First-principles data

When a neutral Na antisite on the Ba site (NaBa) (site 1 of 2) in trigonal NaBa3Ta2O9 in No. 164 (supercell size: 30 atoms, reference: pure elements) is calculated with DFT-LDA (remark: doubtful: it includes the strain energy of another functional's geometry), the E_form is 5.8 eV.